1. CsKLi2ZrSe4 (space group #3): r2SCAN+D3(BJ)-ATM (remark: doubtful: it includes the strain energy of another functional's geometry) E_form -1.52 eV/atom